First-principles data

Bi2Sn3I6 (R-3m) by r2SCAN+rVV10 => total magnetic moment per atom 0.00 Bohr magnetons per atom